First-principles data

crystal, case, method, remark, (+2/0) charge transition level above the a-In3GaZn2O8 VBM [eV], (0/-2) charge transition level above the a-In3GaZn2O8 VBM [eV]
zinc on the hafnium site near the interface of a-HfO2 on a-In3GaZn2O8, "2.0 Å into the amorphous HfO2 from interface 1, at a site bonded to 8 O", HISS, one site in one model; includes a wider rearrangement of the stack; involves a charge at which the stack's own anions bond to each other; not converged with the cell's size; the same calculation in HSE06 missed its lab check, 1.74, 2.03